HSE06 predicts that Be on B's site next to Be on B's site in BN (F-43m) (charge -1, spin 1/2, about C2v symmetry, nucleus: B with 4 N at 1.55 to 1.58 Å, 3.96 Å from the atom with the most spin, mean of 2 alike) (remark: in a test radical the isotropic part was over 25% off the all-electron value) has an isotropic ¹¹B hyperfine coupling a of -1.38 MHz and an axial ¹¹B hyperfine coupling b (A∥ = a + 2b) of 1.57 MHz.